## monoclinic HfO2 (P21/c), Sc on Hf's site next to W on Hf's site, charge -1, spin 1, about C1 symmetry, nucleus: W with 7 O at 1.99 to 2.21 Å, part of the defect and with the most spin
r2SCAN on HSE06 geometries results
remark: transition-metal guests' couplings missed their lab check; the orbital term is left out, and may be large; the isotropic part lacks core polarization; in a test radical the isotropic part was over 25% off the all-electron value
axial ¹⁸³W hyperfine coupling b (A∥ = a + 2b): 8.87 MHz

## HfZrO₄ (Pc, #7), Y_Hf-W_Hf associate, polar orthorhombic phase, Hf and Zr in alternate (001) planes, charge -1, spin 1, about C1 symmetry, nucleus: W with 7 O at 2.03 to 2.29 Å, part of the defect and with the most spin
PBEsol on HSE06 geometries results
remark: transition-metal guests' couplings missed their lab check; the orbital term is left out, and may be large; the isotropic part lacks core polarization
axial ¹⁸³W hyperfine coupling b (A∥ = a + 2b): 8.89 MHz